Simulation summary

Q: What does DFT-HSE06 give for Ga₄V₂Hf (101) (I4/mmm) (16.0-Å-thick slab)?
A: The average DOS within approximately ±0.2 eV of the Fermi level is 0.343 states/eV per atom.